Calculated properties

Calculations on interstitial F in Re in P63/mmc (under 1 bar each of HF and H2, if no compound forms) with DFT-r2SCAN (remark: not checked against measurements) yield a log₁₀ solubility of F (F/host atomic ratio) at 100 °C of -66.2, a log₁₀ solubility of F (F/host atomic ratio) at 400 °C of -38.8 and a log₁₀ solubility of F (F/host atomic ratio) at 800 °C of -26.1. Calculations on a fluorine interstitial (F_{i}) in nickel disilicide (NiSi2) in Fm-3m (HF/H2 atmosphere at 1 bar per gas, in the absence of compound formation) with DFT-r2SCAN (remark: not checked against measurements) yield a log₁₀ solubility of F (F/host atomic ratio) at 100 °C of -37.9, a log₁₀ solubility of F (F/host atomic ratio) at 400 °C of -23.0 and a log₁₀ solubility of F (F/host atomic ratio) at 800 °C of -16.0.